Q: What does DFT-PBEsol give for the (021) facet of Hf₄NiGe₄ [Pnma, no. 62] (NSP calculation)?
A: The E_surf is 1.64 J/m^2.

Q: What does DFT-PBEsol give for the (331) facet of NaTl-type LiIn?
A: The E_surf is 0.58 J/m^2.

Task: estimate the r²SCAN+rVV10 result for the (111) surface of Zr2CuGa3 [Cm].
Answer: E_surf 1.83 J/m^2

Task: estimate the DFT-r2SCAN result for the (100) facet of AlTi₂O₅ [Cmcm, no. 63].
Answer: E_surf 1.10 J/m^2

Q: What does DFT-r2SCAN give for the (100) facet of B20 CrSi?
A: The E_surf is 1.91 J/m^2.

Task: estimate the DFT-r2SCAN result for the (102̄) facet of Sr₈Ga₁₆S₃₁ [P1, no. 1].
Answer: E_surf 0.49 J/m^2

Task: estimate the r²SCAN+rVV10 result for the (0001) facet of Pb₃Se₄ [R3̄m, no. 166].
Answer: E_surf 0.25 J/m^2

Q: What does r²SCAN+rVV10 give for the (111) surface of BiOS [Cmce]?
A: The E_surf is 0.55 J/m^2.

Q: What does r²SCAN+rVV10 give for the (101) facet of ordered Hg₀.₇₅Zn₀.₂₅S [I4̄2m, no. 121]?
A: The E_surf is 0.48 J/m^2.

Q: What does r²SCAN+rVV10 give for the (102) facet of Sn₂(BF₄)F₃ [Pnma, no. 62]?
A: The E_surf is 0.20 J/m^2.

Task: estimate the DFT-r2SCAN result for the (010) facet of U₂Ru₅In [Pbam, no. 55].
Answer: E_surf 1.82 J/m^2

Q: What does DFT-r2SCAN give for the (01-15) surface of Sr2Pb(AsO4)2 [R-3m]?
A: The E_surf is 0.67 J/m^2.